PBEsol gives the (110) orthorhombic ScPt2Si surface [Cmcm, No. 63] (thickness t = 10.3 Å) an electronic DOS in a window of about ±0.2 eV centered on the Fermi energy of 0.391 states/eV per atom.
PBEsol predicts that the (010) orthorhombic Zr2VCN2 surface [Imm2, No. 44] (thickness t = 4.5 Å) has an electronic DOS in a window of about ±0.2 eV centered on the Fermi energy of 0.562 states/eV per atom.
rev-vdW-DF2 predicts that the (100) tetragonal YCuSb2 surface [P4/nmm, No. 129] (thickness t = 8.5 Å) has an electronic DOS in a window of about ±0.2 eV centered on the Fermi energy of 0.478 states/eV per atom.
r2SCAN+SOC gives the (11-20) rhombohedral AuIn2Sn2Sb surface [R-3m, No. 166] (thickness t = 5.4 Å) (remark: doubtful) an electronic DOS in a window of about ±0.2 eV centered on the Fermi energy of 0.535 states/eV per atom.
PBEsol predicts that the (110) cubic TiCrMnAl surface [F-43m, No. 216] (thickness t = 8.4 Å) has an electronic DOS in a window of about ±0.2 eV centered on the Fermi energy of 1.017 states/eV per atom, a spin polarization near the Fermi level of -20.09 % and a highest spin magnetic moment among all atomic sites of 2.690 μB.
LDA predicts that the (10-10) rhombohedral Bi2AsTe surface [R-3m, No. 166] (thickness t = 7.8 Å) (remark: doubtful) has an electronic DOS in a window of about ±0.2 eV centered on the Fermi energy of 0.514 states/eV per atom.
MS-B86bl gives Hf2Nb2Zn [I4/mmm] an electronic DOS in a window of about ±0.2 eV centered on the Fermi energy of 1.001 states/eV per atom.
r2SCAN predicts that the (10-11) rhombohedral Pd2AuSn4 surface [R-3m, No. 166] (thickness t = 3.7 Å) has an electronic DOS in a window of about ±0.2 eV centered on the Fermi energy of 0.656 states/eV per atom.
r2SCAN gives the (100) surface of Nb2Fe [I4/mmm] (7.8 Å film) an electronic DOS in a window of about ±0.2 eV centered on the Fermi energy of 0.980 states/eV per atom, a spin polarization near the Fermi level of 8.51 % and a highest spin magnetic moment among all atomic sites of 2.882 μB.
HSE06 predicts that orthorhombic BaPtZn3 [Cmc2_1, No. 36] has an electronic DOS in a window of about ±0.2 eV centered on the Fermi energy of 0.451 states/eV per atom.
r2SCAN+SOC predicts that orthorhombic LaZn2GaAl [Imm2, No. 44] has an electronic DOS in a window of about ±0.2 eV centered on the Fermi energy of 0.273 states/eV per atom.
PBEsol predicts that the (10-10) hexagonal Zr6GaBi2 surface [P-62m, No. 189] (thickness t = 19.9 Å) has an electronic DOS in a window of about ±0.2 eV centered on the Fermi energy of 0.768 states/eV per atom.
WC predicts that a (10-11) film of Pt2B (~10 Å thick) has an electronic DOS in a window of about ±0.2 eV centered on the Fermi energy of 0.339 states/eV per atom.
r2SCAN+SOC gives the (010) orthorhombic BaCu2P4 surface [Fddd, No. 70] (thickness t = 7.5 Å) an electronic DOS in a window of about ±0.2 eV centered on the Fermi energy of 0.182 states/eV per atom.
r2SCAN+SOC predicts that the (110) tetragonal TaRhAl2 surface [P4/mmm, No. 123] (thickness t = 16.5 Å) has an electronic DOS in a window of about ±0.2 eV centered on the Fermi energy of 0.427 states/eV per atom.
PBEsol gives tetragonal TiVGe [I4/mmm, No. 139] an electronic DOS in a window of about ±0.2 eV centered on the Fermi energy of 0.565 states/eV per atom, an isotropic shear modulus μ (Hill approximation) of 63.73 GPa, an E_Hill of 169.2 GPa, an elastic constant C11 of 198.1 GPa, an elastic constant C12 of 176.3 GPa and an elastic constant C13 of 100.0 GPa.